Calculated properties

Mg2IrIn (space group P4/mmm, tetragonal); DFT (r2SCAN); volume 18 Å³ per atom
Nb3Fe5B2 (space group P4/mbm); DFT (r2SCAN); resistivity times mean free path along worst axis 61.2 ×10⁻¹⁶ Ω m²; spin polarisation of current 13 %
Sm2MgGe2 (space group P4/mbm, tetragonal); DFT (r2SCAN); electrons per atom (filled shells, Sm 5d) 2.3; band centre from the Fermi level (filled shells, Sm 5d) -1.96 eV; electrons per atom (filled shells, Ge 4s) 1.4; band centre from the Fermi level (filled shells, Ge 4s) -8.54 eV; electrons per atom (filled shells, Ge 4p) 3.2; band centre from the Fermi level (filled shells, Ge 4p) -2.41 eV
Sc2AuAl3 (space group R-3m, rhombohedral); DFT (r2SCAN) (remark: metallic, and in good metals electrons carry most of the heat); electronic thermal conductivity by Wiedemann Franz at 300 K 38 W/(m K); bulk over shear modulus 1.50; longitudinal sound speed 5.98 km/s; transverse sound speed 3.56 km/s; mean sound speed 3.94 km/s; Debye temperature 448 K; minimum lattice thermal conductivity 1.1 W/(m K)